{"formula": "anatase (titanium(IV) oxide)", "case": "Y_Ti–Nb_Ti", "xc": "HSE", "remark": "shallow levels aren't counted", "lowest stable q [e]": 0}
{"formula": "α-aluminum(III) oxide", "sg": "R3̄c, #167", "case": "Hᵢ–Si_Al", "xc": "HSE", "remark": "Si_Al–H_i(-2) has rearranged away from the named sites; shallow levels aren't counted", "lowest stable q [e]": -2}
{"formula": "monoclinic hafnium(IV) oxide", "sg": "P2₁/c, #14", "case": "Ca_Hf–C_O", "xc": "HSE", "remark": "shallow levels aren't counted", "lowest stable q [e]": -4}
{"formula": "quartz (silicon(IV) oxide)", "sg": "P3₂21, #154", "case": "Cuᵢ–Ga_Si", "xc": "HSE", "remark": "the host may rearrange around Ga_Si–Cu_i(-2); shallow levels aren't counted", "lowest stable q [e]": -2}
{"formula": "baddeleyite (zirconium(IV) oxide)", "case": "Hᵢ–N_O", "xc": "HSE", "remark": "shallow levels aren't counted", "lowest stable q [e]": -2}
{"formula": "HfSiO4", "sg": "I41/amd", "case": "B on Si's site next to P on Si's site", "xc": "HSE", "remark": "some electrons of B_Si–P_Si(-4) may be the host's own; B_Si–P_Si(-4) may not be converged; shallow levels aren't counted", "lowest stable q [e]": -4}
{"formula": "cubic Y2O3", "sg": "Ia-3", "case": "Al on Y's site next to Si on Y's site", "xc": "HSE", "remark": "some electrons of Al_Y–Si_Y(-2) may be the host's own; shallow levels aren't counted", "lowest stable q [e]": -2}
{"formula": "hafnium zirconate", "sg": "Pc, #7", "case": "V_Hf–F_O, ordered alloy", "xc": "HSE", "remark": "F_O–v_Hf can rearrange into a lower defect; shallow levels aren't counted", "lowest stable q [e]": -3}